First-principles data

- UBC (Cmcm, orthorhombic): GGA-PBEsol density of states within about 0.4 eV of the Fermi level 1.118 states/eV per atom
- rutile RuO2, cadmium dopant on a ruthenium site (Cd_Ru), 12.5% Cd: HSE06 (remark: doubtful: the average over energy may be far from the value at the Fermi level itself, and can even change the other way) density of states within about 0.4 eV of the Fermi level 0.296 states/eV per atom
- Sn2AuCu2Ag (C2/c, monoclinic), magnesium dopant on a silver site (Mg_Ag), 1 in 6: r²SCAN density of states within about 0.4 eV of the Fermi level 0.324 states/eV per atom
- AuCa (Cmcm, orthorhombic), neutral gold vacancy defect (Vac_Au), 24-atom cell: LDA density of states within about 0.4 eV of the Fermi level 0.551 states/eV per atom
- Ga2Pt3Mg2 (R-3m, rhombohedral): vdW-DF density of states within about 0.4 eV of the Fermi level 0.233 states/eV per atom
- NbTiZr2N4 (P4mm, tetragonal), neutral nitrogen vacancy defect (Vac_N) (next to 1 Ti and 5 Zr), 32-atom cell: GGA-PBEsol density of states within about 0.4 eV of the Fermi level 0.400 states/eV per atom
- CuMgCa (Pbcm, orthorhombic), neutral magnesium on the calcium site (Mg_Ca), 24-atom cell: GGA-PBEsol density of states within about 0.4 eV of the Fermi level 0.496 states/eV per atom
- InPt2La2 (P4/mbm, tetragonal), gallium dopant on an indium site (Ga_In), 1 in 6: r²SCAN density of states within about 0.4 eV of the Fermi level 0.601 states/eV per atom
- Al5Ru (I4/mcm, tetragonal): vdW-DF3-opt1 density of states within about 0.4 eV of the Fermi level 0.452 states/eV per atom
- Pd5YMg2 (I4/mmm, tetragonal), cadmium dopant on a magnesium site (Cd_Mg), 1 in 8: r2SCAN+SOC density of states within about 0.4 eV of the Fermi level 0.323 states/eV per atom
- Hf3Zr2N5 (I4/mmm), B substituting for N (next to 1 Hf and 5 Zr), 1 in 25: r2SCAN+D3(BJ) density of states within about 0.4 eV of the Fermi level 0.308 states/eV per atom
- ReMo3S4Se4 (Imm2, orthorhombic), tungsten dopant on a molybdenum site (W_Mo) (next to 4 S and 2 Se), 1 in 6: GFN1-xTB (tight binding) (remark: doubtful: it relaxed to a cell whose proportions differ from the given one's by over 8%) density of states within about 0.4 eV of the Fermi level 0.249 states/eV per atom
- NbZr2Hf2N5 (C2, monoclinic), tungsten dopant on a zirconium site (W_Zr) (site 1 of 2), 1 in 6: r²SCAN density of states within about 0.4 eV of the Fermi level 0.306 states/eV per atom
- infinite-layer NiLaO2, silver dopant on a nickel site (Ag_Ni), 1 in 8: GGA-PBEsol (remark: doubtful) density of states within about 0.4 eV of the Fermi level 0.250 states/eV per atom, spin polarisation near the Fermi level 2.60 %, net spin moment of the cell 0.280 μB, largest spin moment on one atom 0.684 μB
- AlFeCo2 (Fm-3m, cubic), germanium dopant on an iron site (Ge_Fe), 1 in 8: r²SCAN density of states within about 0.4 eV of the Fermi level 0.372 states/eV per atom, spin polarisation near the Fermi level 7.32 %, net spin moment of the cell 36.13 μB, largest spin moment on one atom 2.965 μB
- CoAl3 (Cmcm), neutral Al-on-Co antisite, 24-atom cell: HISS density of states within about 0.4 eV of the Fermi level 0.232 states/eV per atom